Calculated properties

PBEsol+DMFT gives hexagonal hafnium manganese gallium antimonide (Hf$_3$Mn$_3$GaSb$_2$) in P-62m a maximum dynamically screened moment of a d shell in the paramagnetic state of 2.970 μB and an instantaneous d-shell moment (maximum over sites) of 3.272 μB.

DFT-PBEsol predicts that the (100) surface plane of tetragonal dysprosium manganese germanide (DyMn$_2$Ge$_2$) in I4/mmm (7.8 Å thin film) has an electronic density of states near the Fermi level (within about 0.2 eV) of 1.791 states/eV per atom, a near-E$_F$ spin polarization of -69.36 % and a largest atomic spin magnetic moment of 4.654 μB.